We ran r2SCAN meta-GGA on Cu substituting for Sc at the Al3Sc(111)/N-terminated WC-type TaN(0001) coincidence interface (1 solute per 0.87 nm², 1:4 surface unit cell match, twist angle 0°, TaN strain -1.6% and -1.6%) (remark: not checked against measurements; an idealized interface, with no sites tried inside the TaN; the conductor would break within itself first; the fracture surfaces are metastable) and found that its surface segregation energy of a substitutional solute from bulk Al3Sc onto the Al3Sc fracture surface (< 0 when bound) is -0.56 eV.